According to ωB97X-D3(BJ), gaseous CoS⁺ (quintet, cation of: cobalt monosulfide) has an internuclear separation R(Co–S) of 2.050 Å.